Compound	Space group	Case	Method	Calculated smallest valence-to-conduction band gap at the same k-point [eV]
ScMoO4F	C2/m	(001) surface, 14.8 Å film	HSE	5.407